GGA-PBE gives Al2GaN3 in P3m1 an elastic constant C33 of 362.0 GPa, an elastic constant C44 of 101.0 GPa, a polycrystalline Poisson's ratio ν (Hill average) of 0.246, an empirically estimated Vickers hardness of 17.24 GPa, a polycrystalline longitudinal sound velocity of 9.023 km/s and a polycrystalline shear wave velocity of 5.237 km/s.

r²SCANh predicts that LiSb3O8 in P21/c (at 3 GPa) has a calculated E_g^dir of 2.744 eV.

vdW-DF-cx predicts that Cu3MgO4 in P-43m has a density of electronic states g(E) within roughly 0.2 eV on either side of the Fermi level of 0.934 states/eV per atom, a spin polarization near the Fermi level of -18.93 % and a max. atomic spin moment m_s of 0.425 μ_B.

B3PW91 predicts that tetragonal SrC2 in I4/mmm has a calculated band gap E_g of 3.29 eV.

MACE-MPA-0 (machine-learned potential) predicts that Bi2ScAlO6 in P4/mmm (remark: without LO-TO splitting) has an ω_max(Γ) of 731 cm-1.

GGA-PBEsol gives fcc Ru a bulk elastic modulus of 343 GPa. Measurements on Ru (P63/mmc) find a bulk modulus of 320.8 GPa (298 K, isothermal).

GGA-PBE predicts that Y2Al5BN8 in P3m1 (on the lattice of Sc2Al5BN8) has an average nearest-neighbor distance of 1.846 angstrom and a mean Y-site bond distance (CN = 4) of 2.135 angstrom.

r²SCAN predicts that OsIrS4 in P2/m (at 1.5 GPa) has a density of electronic states g(E) within roughly 0.2 eV on either side of the Fermi level of 0.830 states/eV per atom.

LDA gives CuC2N2Te2 in C2/m a lowest optical-branch frequency at the BZ center (negative for an imaginary mode) of -87.00 cm-1.

PET-OMat-S (machine-learned potential) predicts that LaLi3 in P4/mmm has an energy relative to the Fm-3m phase of 73.75 meV per atom.

PET-OMAD-S (machine-learned potential) predicts that Mg3Ca2Si in R-3m has an elastic constant C44 of 22.02 GPa.

PET-MAD-S 1.6 (machine-learned potential) gives Fe2LiNaP2 in P4mm (+0.5% biaxial strain in the (001) plane) an average volume per atom of 15.1 Å³/atom.

PET-MAD-S 1.6 (machine-learned potential) gives wurtzite SiGe an average volume per atom of 21.4 Å³/atom.

PW91 gives TiAl2SrO6 in R32 (at 5 GPa) a hole effective mass (harmonic mean over directions) of 1.345 m0.

GGA-PBE predicts that Zn2MgPAs in P3m1 has a calculated E_g^dir of 0.950 eV.

GGA-PBEsol predicts that Mn2CaO4 in I41/a (remark: not the ground state) has a magnetic moment per atom of 1.14 μ_B/atom.

GGA-PBEsol predicts that TaNbCo6 in P4/mmm (+4.5% uniaxial strain along [001]) has an average volume per atom of 11.7 Å³/atom.

r²SCAN+D4 predicts that AlGaNP in R3m (at 5 GPa) has a calculated band gap E_g of 0.00 eV.

PBE0@PBE gives a 2D slab of GaIn5Se6 a calculated band gap E_g of 2.83 eV.

GGA-PBEsol gives PtFeMn in P3m1 (remark: not the ground state) a volumetric mass density of 12.63 g/cc, an average nearest-neighbor distance of 2.572 angstrom, a cell parameter a of 2.714 angstrom, a c-axis lattice parameter of 6.307 angstrom and a mean Pt-site bond distance (CN = 12) of 2.690 angstrom.

TPSS gives Hf2N2O in P-3m1 a calculated E_g^dir of 1.990 eV.

HSE predicts that Al2NP in Cm (on the lattice of Ga2NP) has a calculated band gap E_g of 1.01 eV.

LDA predicts that Hg2Cd2S3Se in P3m1 (-2% biaxial strain in the (10-10) plane) has a strain energy of 4.377 meV per atom and a mean biaxial stress (tension positive) of -1.386 GPa.

LDA predicts that Al4P3As in I-42m has a lowest optical-branch frequency at the BZ center (negative for an imaginary mode) of 124.8 cm-1.

LDA predicts that Sn2SiS4 in P21/c (+4.5% uniaxial strain along [010]) has a calculated band gap E_g of 1.74 eV. In experiments on unstrained Sn2SiS4 (monoclinic, P21/c), the band gap is 2.0 eV.

HSE06@PBE predicts that AgLiSb2F12 in R-3m (at 7.5 GPa) has a calculated band gap E_g of 3.63 eV.

SevenNet-l3i5 (machine-learned potential) gives Ga4Sb3As in P-43m (-1% uniaxial strain along [001]) a strain energy of 0.342 meV per atom and a uniaxial stress (tension positive) of -0.388 GPa.

LDA predicts that NiCo2Fe in P4/mmm (remark: without LO-TO splitting) has an ω_max(Γ) of 296 cm-1.

GGA-PBE predicts that BiLiO3 in C2/m has a conduction-band effective mass of 0.38 m0.

MS2 predicts that Pt3IrGe4 in Pm (on the lattice of IrPt3Si4) has a density of electronic states g(E) within roughly 0.2 eV on either side of the Fermi level of 0.234 states/eV per atom.

r²SCAN predicts that Mn2Tl2O3 in P43212 has a magnetic moment per atom of 0.00 μ_B/atom.

GGA-PBEsol predicts that InScN2 in R-3m (+2% biaxial strain in the (0001) plane) has an average volume per atom of 12.2 Å³/atom.